Simulation summary

formula; symmetry; system; functional; computed energy gap [eV]
PbHfS3; R3c, no. 161; -1.6% biaxial strain in the (0001) plane; vdW-DF3-opt2; 1.06
Ir2Pd2CoNi3Si4; Fmm2; +1.5% shear strain between [010] and [100]; hybrid DFT (HSE06); 0.00
Na4Y2ScInS8; C2/m; -; B1WC; 2.17
CoPt2PdSi4; Pm, no. 6; -; DFT (PBEsol); 0.00